Calculated properties

DFT-r2SCAN gives CuZn2GaSe4 (space group No. 160) a color coordinate L* of 53, a CIE 1976 a* coordinate of -2, a b* of -3 and a CIE 1976 a,b chroma of 4.

DFT-r2SCAN gives YPdIn6 (space group P4/mmm) a color coordinate L* of 86, a CIE 1976 a* coordinate of 0.00, a b* of -2 and a CIE 1976 a,b chroma of 2.

DFT-r2SCAN gives Ba2Au3AlSn4 (space group No. 115) a color coordinate L* of 78, a CIE 1976 a* coordinate of 0.00, a b* of 1 and a CIE 1976 a,b chroma of 2.

DFT-r2SCAN gives NaNbB4 (space group No. 191) a color coordinate L* of 73, a CIE 1976 a* coordinate of 1, a b* of 6 and a CIE 1976 a,b chroma of 6.

DFT-r2SCAN predicts that Au2Zn2In (space group P4/mbm) has a color coordinate L* of 92, a CIE 1976 a* coordinate of 0.00, a b* of 0.00 and a CIE 1976 a,b chroma of 0.00.

DFT-r2SCAN gives Y6Ru2Al (space group Immm) a color coordinate L* of 80, a CIE 1976 a* coordinate of -1, a b* of -1 and a CIE 1976 a,b chroma of 1.

DFT-r2SCAN gives BaPtP (space group No. 187) a color coordinate L* of 80, a CIE 1976 a* coordinate of -7, a b* of 20 and a CIE 1976 a,b chroma of 22.

DFT-r2SCAN predicts that CuSeS (space group P213) has a color coordinate L* of 55, a CIE 1976 a* coordinate of -10, a b* of -19 and a CIE 1976 a,b chroma of 22.

DFT-r2SCAN gives Hf2MnAu (space group No. 123) a color coordinate L* of 74, a CIE 1976 a* coordinate of 5, a b* of 8 and a CIE 1976 a,b chroma of 9.

DFT-r2SCAN predicts that SrPdZn2 (space group No. 63) has a color coordinate L* of 85, a CIE 1976 a* coordinate of -2, a b* of 12 and a CIE 1976 a,b chroma of 12.

r2SCAN+rVV10 gives rhombohedral Sb (space group R-3m) a color coordinate L* of 89, a CIE 1976 a* coordinate of -2, a b* of -3 and a CIE 1976 a,b chroma of 4.

DFT-r2SCAN predicts that Ba2MgAu3Sn4 (space group No. 115) has a color coordinate L* of 74, a CIE 1976 a* coordinate of 1, a b* of 0.00 and a CIE 1976 a,b chroma of 1.

DFT-r2SCAN gives Ni2AlSi (space group P63/mmc) a color coordinate L* of 76, a CIE 1976 a* coordinate of -3, a b* of 5 and a CIE 1976 a,b chroma of 5.

DFT-r2SCAN gives SrAu2Zn9 (space group No. 141) a color coordinate L* of 85, a CIE 1976 a* coordinate of 0.00, a b* of 0.00 and a CIE 1976 a,b chroma of 0.00.

DFT-r2SCAN gives Y3Mg3PtCuZn (space group No. 174) a color coordinate L* of 83, a CIE 1976 a* coordinate of -4, a b* of 5 and a CIE 1976 a,b chroma of 7.

DFT-r2SCAN predicts that SrPd2In2 (space group No. 139) has a color coordinate L* of 86, a CIE 1976 a* coordinate of 0.00, a b* of 20 and a CIE 1976 a,b chroma of 20.

DFT-r2SCAN predicts that La5Pd5Pt2 (space group No. 12) has a color coordinate L* of 73, a CIE 1976 a* coordinate of 4, a b* of 1 and a CIE 1976 a,b chroma of 5.

DFT-r2SCAN predicts that Au5Sb3 (space group No. 123) has a color coordinate L* of 90, a CIE 1976 a* coordinate of 0.00, a b* of 3 and a CIE 1976 a,b chroma of 3.

r2SCAN+rVV10 predicts that LaTe (space group P63/mmc) has a color coordinate L* of 52, a CIE 1976 a* coordinate of 7, a b* of -10 and a CIE 1976 a,b chroma of 12.

r2SCAN+rVV10 gives PdAsSe4 (space group No. 10) a color coordinate L* of 74, a CIE 1976 a* coordinate of 0.00, a b* of 3 and a CIE 1976 a,b chroma of 3.

DFT-r2SCAN gives Pd4AgP (space group No. 15) a color coordinate L* of 77, a CIE 1976 a* coordinate of 0.00, a b* of 2 and a CIE 1976 a,b chroma of 2.

DFT-r2SCAN predicts that AuGa (space group No. 63) has a color coordinate L* of 81, a CIE 1976 a* coordinate of -1, a b* of -2 and a CIE 1976 a,b chroma of 2.

DFT-r2SCAN predicts that Ca2Pt4Al3Ge (space group P-4m2) has a color coordinate L* of 83, a CIE 1976 a* coordinate of -5, a b* of 5 and a CIE 1976 a,b chroma of 7.

DFT-r2SCAN gives Ac4Mg3Cd (space group No. 123) a color coordinate L* of 83, a CIE 1976 a* coordinate of 0.00, a b* of 0.00 and a CIE 1976 a,b chroma of 1.

DFT-r2SCAN gives MgRh3Ga2 (space group No. 191) a color coordinate L* of 84, a CIE 1976 a* coordinate of -2, a b* of 5 and a CIE 1976 a,b chroma of 6.

r2SCAN+rVV10 gives Ba6Ge2ON (space group No. 225) a color coordinate L* of 64, a CIE 1976 a* coordinate of 0.00, a b* of -4 and a CIE 1976 a,b chroma of 4.

DFT-r2SCAN gives BaIr3Zn2 (space group No. 191) a color coordinate L* of 84, a CIE 1976 a* coordinate of 0.00, a b* of 1 and a CIE 1976 a,b chroma of 1.

DFT-r2SCAN predicts that Y5AgAu4 (space group No. 123) has a color coordinate L* of 67, a CIE 1976 a* coordinate of 10, a b* of 8 and a CIE 1976 a,b chroma of 13.

r2SCAN+rVV10 gives Sn3Bi (space group No. 225) a color coordinate L* of 92, a CIE 1976 a* coordinate of 1, a b* of -3 and a CIE 1976 a,b chroma of 4.

DFT-r2SCAN gives PdCu4Ag (space group No. 65) a color coordinate L* of 84, a CIE 1976 a* coordinate of 0.00, a b* of 5 and a CIE 1976 a,b chroma of 5.

DFT-r2SCAN gives Sr4PdGa3 (space group No. 25) a color coordinate L* of 74, a CIE 1976 a* coordinate of 3, a b* of 2 and a CIE 1976 a,b chroma of 4.

DFT-r2SCAN gives La2ScPd3Sn4 (space group No. 115) a color coordinate L* of 75, a CIE 1976 a* coordinate of -3, a b* of 3 and a CIE 1976 a,b chroma of 4.